Calculated properties

compound; space group; case; functional; remark; result
commensurately strained Al₀.₂₅Ga₀.₇₅N on (0001) GaN; -; "Ga atom (bonded to 3 N at 1.86 to 1.87 Å; 2.4 Å from the defect's centre; 6.0 Å into the Al0.25Ga0.75N from the interface at the N face (000-1) of GaN) at an N vacancy (charge +3; 6.1 Å into the Al0.25Ga0.75N from the interface at the Ga face (0001) of GaN) in a stack"; HSE06; "one small model of the interface; the alloy is an ordered stand-in"; intrinsic-atomic-orbital (IAO) charge of Ga (ground state) 0.89 e
gallium zinc oxide (amorphous, 1 Ga per 5 Zn); -; "Zn atom (neighbours O at 1.90, 1.91 and 1.98 Å; nearest metal Zn at 3.03 Å; 3.19 Å from the defect) at interstitial H (charge +1; as a hydroxyl; nearest metals Zn at 2.5 Å, Zn at 2.6 Å, Zn at 2.6 Å, Zn at 2.7 Å and Zn at 2.7 Å)"; HSE06 ΔSCF on r2SCAN geometries; "not checked against measurements; a learned potential made the glass; includes a lasting rearrangement of the glass; without the cell's charged background, about 0.2 eV higher per unit of positive charge"; core-level Zn 2p binding-energy shift (relative to its element's mean in the defect-free film) 0.83 eV
bare Al(111); -; "Cl atom (bonded to Ta, and to Al of the surface; Cl-Ta 2.50 Å, Cl-surface Al 2.32 Å; one of 2 alike) of intact adsorbed TaCl5, coverage 0.91 per nm²"; RPBE ΔSCF on r2SCAN+rVV10 geometries; its lab check passed, but had no case like this; core-level Cl 2p3/2 binding energy (from the Fermi level, calibrated to one measured line) 199.06 eV
V_O + F near the interface of m-HfO₂(001) on amorphous SiO₂; -; 0.8 Å inside the m-HfO₂ layer, measured from interface 2; HSE06; "one site in one model; includes a wider rearrangement of the stack; not checked against measurements"; binding energy (positive if bound) relative to interstitial F 3.4 Å into the monoclinic HfO2 (Fermi level at the CBM of monoclinic HfO2) 1.36 eV
aqueous Ge–Ge hydrolysis of the germanium model cluster Ge(GeH₃)(OH)₂–GeH₃; -; 1 M etchant, no further explicit water, direct path not via an adduct; r2SCAN-D4/SMD//B3LYP-D4; this method missed its lab check; "Gibbs energy of the reactant complex relative to the separated reactants (25 °C) 8.0 kJ/mol; Gibbs energy of the transition state relative to the separated reactants (Ge-O forms, Ge-Ge breaks and H transfer, 25 °C) 157.4 kJ/mol; Gibbs energy of the product complex relative to the separated reactants (25 °C) 2.0 kJ/mol"
4H-silicon carbide; P6₃mc, #186; Hᵢ–Vac_C center, C k-site, spin moment 1 μB at q = +2, 0 μB at q = +1, not the ground-state structure at q = +2 but a metastable one; HISS; "one charge is never the lowest (negative U); one vibration describes it poorly; from an extrapolated curve; such barriers missed their lab check, and real ones can be far lower"; classical capture barrier from the configuration-coordinate curves (hole capture at charge +1) 0.00 eV
entrance-channel complex of the gas-phase Hf(NH₂)₃F + NH₃ → Hf(NH₂)₄ + HF protolysis; -; multiplicity: singlet; PW6B95-D3(BJ)//ωB97X-D3(BJ); not checked against measurements; enthalpy at 298 K relative to the separated reactants -58.9 kJ/mol
Al₂O₃ on InGaZnO₄ (both amorphous); -; "O atom (bonded to 3 Al at 1.78 to 1.84 Å; 2.4 Å from the defect's centre; 5.3 Å into the amorphous Al2O3 from the other interface) at an O vacancy (charge 0; 5.1 Å into the amorphous Al2O3 from the interface) in a stack"; HSE06 ΔSCF; "atoms' shifts narrowly missed their lab check; one small model of the interface"; core-level O 1s binding-energy shift (relative to the mean line inside the amorphous Al2O3 without the defect) 0.06 eV
transition state for the gas-phase protolysis reaction Si(CH₃)₂(NH₂)₂ + NH₃ → Si(CH₃)(NH₂)₃ + CH₄; -; singlet reaction channel; ωB97X-D3(BJ); -; "H-C distance (forming bond) 1.58 Å; H-C Mayer bond order (forming bond) 0.37"
bare Mo(110); -; "band of the rock of CH3 bonded to C (mixed with the twist of CH2 bonded to C and three Mo; the lower in wavenumber of 2 such; one mode per cell) at the reacting site before the step Et* + H* → C2H6 (earlier: C2H6 dissociates at a bond to H), 1.1 nm² cell"; rev-vdW-DF2; not checked against measurements; infrared intensity (per cell, field normal to the surface) 0.0 km/mol
amorphous In-Ga oxide (In:Ga = 1:1); -; "O atom (bonded to 2 In and 1 Ga; 2.76 Å from the defect) at interstitial H (charge -1; as H on metal; nearest metals Ga at 1.5 Å, Ga at 1.7 Å, Ga at 2.9 Å, In at 3.0 Å and In at 3.3 Å)"; r2SCAN; "such values missed their lab check; a learned potential made the glass; usually not the lowest form at this charge"; "quadrupole coupling C_Q of ¹⁷O 6.29 MHz; field-gradient asymmetry η 0.43"
hydrolytic cleavage of the silicon–oxygen bond of the SiO₂ model compound Si(OH)₂F-OSi(OH)₃ by H2O in an aqueous medium; -; pure water, 6 explicit water molecules added, via the associative pathway; ωB97M-V/SMD//B3LYP-D4; this method missed its lab check; "Gibbs energy of the reactant complex relative to the separated reactants (25 °C) -0.6 kJ/mol; Gibbs energy of the first transition state relative to the separated reactants (Si-O forms, 25 °C) 25.6 kJ/mol; Gibbs energy of the first intermediate relative to the separated reactants (adduct, 25 °C) 22.4 kJ/mol; Gibbs energy of the second intermediate relative to the separated reactants (adduct, 25 °C) 36.7 kJ/mol; Gibbs energy of the third transition state relative to the separated reactants (H transfer, 25 °C) 41.5 kJ/mol; Gibbs energy of the third intermediate relative to the separated reactants (adduct, 25 °C) 39.7 kJ/mol"
monoclinic ZrO2; P21/c; Cl on O's site next to Mg on Zr's site, charge 0, spin 1/2, on the O site with 3 Zr at a mean 2.09 Å, about C1 symmetry, nucleus: O with 3 Zr at 2.06 to 2.17 Å, 2.56 Å from the atom with the most spin; r2SCAN on HSE06 geometries; "this charge is never the stable one; the sign means little, as η is near 1"; quadrupole coupling eQVzz/h of ¹⁷O 1.19 MHz
GaAl₇N₈; Cm, #8; Er_Al, ordered alloy, Wyckoff position 2a, coordinated by 4 N at an average distance of 1.90 Å; r2SCAN; -; "unpaired electrons outside 4f shells (charge +1) 1; unpaired electrons outside 4f shells (charge 0) 0.0"
aqueous cleavage of the Si-C bond of Si(OH)2-CH2 in the ring Si(OH)2CH2(SiH2CH2)2 (a cluster model of SiC or SiCO) by HF2⁻; -; 1 M etchant, 3 more waters treated explicitly, associative channel; PBE0-D3(BJ)/SMD//B3LYP-D4; this method missed its lab check; "Gibbs energy of the reactant complex relative to the separated reactants (25 °C) 14.6 kJ/mol; Gibbs energy of the first transition state relative to the separated reactants (Si-F forms, 25 °C) 83.5 kJ/mol; Gibbs energy of the intermediate relative to the separated reactants (adduct, 25 °C) 61.4 kJ/mol; Gibbs energy of the second transition state relative to the separated reactants (Si-C breaks and 3 H transfers, 25 °C) 153.8 kJ/mol; Gibbs energy of the product complex relative to the separated reactants (25 °C) -68.3 kJ/mol"
θ-Al2O3; C2/m; vacancy of O, on the O site with 3 Al neighbours at a mean 1.79 Å, net spin 1 μB at charge +1 and 0 μB at charge 0, in a metastable form at charge +1; HSE06 + one-dimensional multiphonon theory; "one charge is never the lowest (negative U); such values missed their lab check badly, and real capture can be far faster"; "direct multiphonon capture cross-section at 300 K (hole capture at charge 0) 2.7e-17 cm²; direct multiphonon capture cross-section at 150 K (hole capture at charge 0) 2.1e-17 cm²; direct multiphonon capture cross-section at 450 K (hole capture at charge 0) 4.6e-17 cm²; direct multiphonon capture coefficient at 300 K (hole capture at charge 0) 1.2e-10 cm³/s; activation energy of the capture cross-section near 300 K (hole capture at charge 0) 0.02 eV"
α-cristobalite SiO₂(101) with a single-silanol surface concentration of 4.9 × 10¹⁴ cm⁻²; -; "reaction O-GaMe2* + N2O → O-GaMe(OMe)* + N2 (oxidant's insertion; following O-H* + GaMe3 → O-GaMe2* + CH4; the grafted Ga is bonded to one O and one OH of the surface), computational cell spanning 1.63 nm^2"; rev-vdW-DF2//r2SCAN+rVV10; not checked against measurements; "activation barrier (from the adsorbed state) 1.89 eV; transition-state energy (relative to the separated reactants) 1.65 eV; reverse barrier (from the adsorbed products) 4.43 eV; overall barrier (largest rise from any state to a later one, desorption included) 1.89 eV"
O diffusion along the (112̄3)[11̄00] symmetric tilt grain boundary in hcp Ru; -; -; PBEsol; the same calculation in r2SCAN missed its lab check; "activation energy including any defect formation (along [1-100]) 0.73 eV; activation energy including any defect formation (along [11-2-2]) 1.05 eV; activation energy in the easiest direction minus the bulk's -0.30 eV; activation energy in the easiest direction minus the bulk's, plus the segregation energy -2.20 eV"
gaseous Ru(allyl)Br(CO)3; -; name: (allyl)bromotricarbonylruthenium; binary-encounter-Bethe (BEB) theory on G0W0 levels//ωB97X-D3(BJ); not checked against measurements; "electron-impact ionization rate coefficient (Maxwellian electrons, kT = 2 eV) 1e-15 m³/s; electron-impact ionization rate coefficient (Maxwellian electrons, kT = 3 eV) 7e-15 m³/s; electron-impact ionization rate coefficient (Maxwellian electrons, kT = 5 eV) 4e-14 m³/s; electron-impact ionization rate coefficient (Maxwellian electrons, kT = 10 eV) 1.9e-13 m³/s"
diamond (space group Fd-3m) doped with 0.781 at.% substitutional boron on carbon sites (1.4×10²¹ atoms/cm³); -; neutral dopants in a periodic supercell, undoped r2SCAN lattice parameters, without SOC; HSE06 on r2SCAN geometries; this method missed its lab check; "computed change in the band gap (undoped host with as many holes in jellium) -0.040 eV; optical effective mass (undoped host with as many holes in jellium) 0.488 m_e; unscreened plasma energy (undoped host with as many holes in jellium) 1.98 eV"
formation of [Al(C₈H₄O₄)(H₂O)₄]⁺ from [Al(H₂O)₆]³⁺ and C₈H₄O₄²⁻ in aqueous solution with release of 2 H₂O; -; ligand, in any protonation state: phthalate; ωB97M-V/SMD//B3LYP-D4 with 12 explicit outer waters plus a DLPNO-CCSD(T) correction found without them; "the same calculation in ωB97M-V/SMD missed its lab check; the method's mean absolute error on like measurements is 2.3 log units"; log10 of the binding constant at 25 °C 6.9
gaseous Sn(OH)(dmamp); -; name: (1-dimethylamino-2-methyl-2-propoxo)(hydroxo)tin; G0W0@ωB97X-D3(BJ)//ωB97X-D3(BJ); not checked against measurements; "binding energy of occupied level 8 (counted from the highest, with levels of like energy grouped) 12.3 eV; binding energy of occupied level 9 (counted from the highest, with levels of like energy grouped) 12.8 eV; binding energy of occupied level 10 (counted from the highest, with levels of like energy grouped) 13.2 eV; binding energy of occupied level 11 (counted from the highest, with levels of like energy grouped) 13.7 eV; binding energy of occupied level 12 (counted from the highest, with levels of like energy grouped) 14.1 eV; binding energy of occupied level 13 (counted from the highest, with levels of like energy grouped) 14.4 eV"
HfO₂ (hafnium oxide); Pca2₁, #29; Si_Hf–N_O center, charge +3, at a 3-fold site of O, C1 symmetry, local vibrational mode: the highest of 2; r2SCAN; its lab check passed, but had no case like this; "isotope shift of the harmonic wavenumber (¹⁵N in place of ¹⁴N at the defect's N) -19.8 cm-1; isotope shift of the harmonic wavenumber (³⁰Si in place of ²⁸Si at the defect's Si) -1.9 cm-1"
amorphous In-Ga-Zn oxide (In:Ga:Zn = 2:3:1); -; "Ga atom (with a share of the trapped electrons; neighbours O at 1.87, 1.89 and 1.90 Å; nearest metal Ga at 2.60 Å; 1.55 Å from the defect) at an O vacancy with one H 2.1 Å away (charge -1; as H on metal; the missing O was bonded to 1 In and 2 Ga; the metals nearest to the vacant site are Ga at 1.6 Å, Ga at 1.6 Å, In at 2.3 Å, Ga at 3.5 Å and Ga at 3.8 Å)"; r2SCAN ΔSCF; "not checked against measurements; a learned potential made the glass; metals trap two of the electrons, and in HSE06 such forms are almost never as stable as charge +1; without the cell's charged background, about 0.2 eV higher per unit of positive charge"; core-level Ga 2p binding-energy shift (relative to its element's mean in the defect-free film) -0.42 eV